First-principles data

With DFT-r2SCAN, we obtain for LaPtAl4 [Pmma] a ΔEf of -0.70 eV/atom.